Calculated properties

r²SCAN ΔSCF on r²SCAN+rVV10 geometries run on amorphous InGaZnO4 with 6.9 OH per nm², O atom (in Cl2HHfO; bonded to H and Hf, and to Ga of the surface; donating an H bond to O) of the adsorbed product of the step O-HfCl3* + H2O → O-HfCl2(OH)* + HCl (earlier: HfCl4 binds at O-H and loses Cl as HCl), coverage 0.86 per nm² (remark: not checked against measurements; one small patch, and a learned potential made the glass; the surface is metastable, as it has a lower form; the product may have lower forms) finished: XPS chemical shift of O 1s vs. O bonded to 2 H in H₂O(g) = -4.02 eV, O 1s CLS in the initial-state approximation, relative to O bonded to 2 H in an isolated H₂O molecule = -0.71 eV, screening contribution to the O 1s binding energy shift with respect to O bound to 2 H atoms in gaseous H₂O = -3.31 eV
LAK ΔSCF on r²SCAN geometries run on amorphous InZnO_x (In/Zn = 1/5), O atom (neighbours Zn at 1.93 Å (which has 4 O), Zn at 1.96 Å (4 O), Zn at 2.00 Å (4 O), In at 2.15 Å (5 O)), quenched sample no. 3, free of defects (remark: not checked against measurements; a learned potential made the glass) finished: O 1s core-level shift (CLS) from the mean O binding energy in the pristine film = -0.08 eV